{"compound": "CuAl2", "space_group": "I4/mcm", "system": "C_i migration, C at the maximum of the energy profile for [001] diffusion, with 5 Al and 2 Cu as neighbors", "method": "r²SCAN", "d_min(C-Al) [Å]": 1.95, "d_min(C-Cu) [Å]": 2.27, "separation of the carbon atom from the closest ideal C-neighboring aluminum lattice site [Å]": 1.59, "C hop length [Å]": 1.72}